First-principles data

potassium iron chromium telluride KFeCr2Te3 (space group #11) by DFT-PBE → density 5.46 g/cm³, cohesive energy Ec 3.38 eV atom⁻¹